[DFT-PBEsol] Al₂Mg₃N₄ (space group C2/c, monoclinic): cell length a = 9.869 angstrom, unit-cell parameter b = 7.266 angstrom, c = 5.430 angstrom
[DFT (LDA)] bcc W, substitutional molybdenum dopant, 3.12% Mo-doped: cell length a = 3.141 angstrom, average distance from the dopant site to its 8 nearest neighbors = 2.718 angstrom, relative change in volume per atom = -0.134 %
[DFT-PBE] LiNaNb₂O₆ (space group R3, rhombohedral), tantalum-on-niobium substitution (site 2 of 2), sublattice concentration 1/8: cell length a = 5.392 angstrom, c = 13.98 angstrom, average distance from the dopant site to its 3 nearest neighbors = 1.917 angstrom, relative change in volume per atom = -0.177 %
[DFT-PBEsol] Co₂Pd (space group Immm, orthorhombic): cell length a = 2.590 angstrom, unit-cell parameter b = 3.495 angstrom, c = 7.918 angstrom, volumetric mass density = 10.39 g cm⁻³, nearest-neighbor distance averaged over all atoms = 2.487 angstrom, shortest interatomic contact = 2.455 angstrom
[DFT-r2SCAN] K₂NbO₆Ta (space group Fm3̄m, cubic): cell length a = 7.993 angstrom
[DFT-r2SCAN] AsF₆Li (space group R3̄, rhombohedral), tin-on-arsenic substitution, sublattice concentration 1/4: cell length a = 4.910 angstrom, c = 13.38 angstrom, average distance from the dopant site to its 6 nearest neighbors = 1.972 angstrom, relative change in volume per atom = 3.727 %
[DFT-PBE] Ge₂Ni₃PtSi₂ (space group Amm2, orthorhombic), antimony-on-germanium substitution (6-fold site), 12.5% Sb-doped: cell length a = 3.433 angstrom, unit-cell parameter b = 6.454 angstrom, c = 9.847 angstrom, average distance from the dopant site to its 6 nearest neighbors = 2.546 angstrom, relative change in volume per atom = 1.959 %
[DFT-r2SCAN] AsCuPY (space group P4/nmm, tetragonal): cell length a = 3.810 angstrom, c = 9.787 angstrom
[DFT (LDA)] AlCsO₂ (space group Fd3̄m, cubic), fluorine-on-oxygen substitution, sublattice concentration 1/16: cell length a = 8.097 angstrom, average distance from the dopant site to its 2 nearest neighbors = 1.864 angstrom, relative change in volume per atom = 1.438 %
[DFT-r2SCAN] C₂SiZr (space group P6₃mc, hexagonal): cell length a = 3.307 angstrom, c = 11.25 angstrom, volumetric mass density = 4.466 g cm⁻³, nearest-neighbor distance averaged over all atoms = 1.974 angstrom, shortest interatomic contact = 1.892 angstrom
[DFT-PBEsol] TlScS2 (space group P63/mmc), Sn substituting for Sc, under +1% of biaxial strain in the (0001) plane, 1 in 8: cell length a = 3.766 angstrom, c = 14.70 angstrom, average distance from the dopant site to its 6 nearest neighbors = 2.647 angstrom, relative change in volume per atom = 0.371 %
[DFT-PBE] NaO₃Ti₂ (space group P3̄m1, trigonal), fluorine-on-oxygen substitution (6-fold site), 16.7% F-doped: cell length a = 3.032 angstrom, c = 8.255 angstrom, average distance from the dopant site to its 6 nearest neighbors = 2.400 angstrom, relative change in volume per atom = 3.989 %